Calculated properties

We ran r²SCAN+rVV10 on the reaction BH3(g) + H* → BH2* + H2(g) (exchange with a surface group; the two bonds swap partners) at a surface Si atom on Si(110) surface covered with adsorbed hydrogen (cell cross-section 1.25 nm² parallel to the surface) and found that its d_B-Si (new bond, final state) is 1.96 angstrom.
We ran r²SCAN+rVV10 on the reaction B2H6(g) → BH3* + BH3(g) (dissociative adsorption) at the two atoms of one dimer (bare Si and bare Si) on hydrogen-covered Si(001)-(2×1) surface, apart from the reaction site, with one antimony atom directly underneath that site (cell cross-section 2.36 nm² parallel to the surface) and found that its d_B-Si (new bond, final state) is 2.03 angstrom.
We ran r²SCAN+rVV10 on the reaction BH3(g) → BH2* + H* (dissociative adsorption) at the two atoms of one dimer (bare Si and bare Si) on bare Si0.5Ge0.5(001)-2×1 surface (cell cross-section 2.46 nm² parallel to the surface) (remark: one random arrangement of the alloy) and found that its d_B-Si (new bond, final state) is 1.94 angstrom and its d_H-Si (new bond, final state) is 1.50 angstrom.